Simulation summary

Formula & Space group & System & Method & Remark & Result \\
\hline
Ga2Al2NP3 & C2 & O substituting for N, 1 in 4 & PBE & - & substitution energy -1.5 eV \\
Hf$_{3}$ZrO$_{8}$ & P$\bar{4}$m2, no. 115 & neutral zirconium on the hafnium site (site 2 of 2), 48-atom simulation cell & PBEsol & - & average nearest-neighbor outward relaxation at the defect site 0.006 angstrom; maximum displacement of a host atom from its unrelaxed position 0.012 angstrom \\
MgZn4SSe4 & R3m & - & PET-OMat-S (machine-learned potential) & without LO-TO splitting & ω$_{max}$(Γ) 326 1/cm \\
Ga$_{3}$Al$_{3}$P$_{4}$Sb$_{2}$ & Pmm2, no. 25 & - & PBEsol & - & ΔH$_{f}$ -0.3 eV per atom \\
MnP-type MoAs & - & - & r2SCAN & - & D(E) averaged from about 0.2 eV below to about 0.2 eV above E$_{F}$ 0.549 states/eV per atom \\
NiPdPt$_{4}$Ge$_{3}$ & Pm, no. 6 & - & AM05 & doubtful: it includes the strain energy of another functional's geometry & formation energy referenced to the Amm2 phases of Pd$_{2}$Pt$_{4}$Ge$_{3}$ and Ni$_{2}$Pt$_{4}$Ge$_{3}$ 5.544 meV/atom \\
chalcopyrite LiInS2 & I-42d & Sb substituting for S, 6.25% Sb & PBE & - & total spin moment m$_{s}$ of the cell 1 Bohr magnetons; maximum site-projected spin moment 0.285 Bohr magnetons \\
In$_{3}$P$_{2}$Sb & C222, no. 21 & - & SCAN & - & computed occupied-unoccupied gap 0.128 eV \\